{"compound": "the aqueous cleavage of the Si-O bond of SiF3-OSiH3 (a cluster model of SiO2) by HF2⁻", "system": "3 further explicit waters, etchant at 1 mol/L, a second alternative to the lowest path found, associative path", "method": "r2SCAN-D4/SMD//B3LYP-D4", "remark": "this method missed its lab check; rough, as a constrained structure stands in for a saddle", "activation free energy at 25 °C (largest rise from the reactants or any earlier minimum) [kJ/mol]": 28.7}